Computed values

K4Pd2Se3Te (Cm, monoclinic) by SCAN+rVV10 (remark: doubtful: it includes the strain energy of another functional's geometry) → energy relative to the composition-weighted average of K2PdSe2 and K2PdTe2 in their Cmc21 forms 9.708 meV/atom